Crystal  Symmetry  Theory  Remark  Energy of mixing from BaPbSn2O6 and CaPbSn2O6 in the P4/mmm structure [meV/atom]
BaCaPb2Sn4O12  P4/mmm  SevenNet-0 (machine-learned potential)  doubtful: the cell and its end members may not have kept one structure  3.478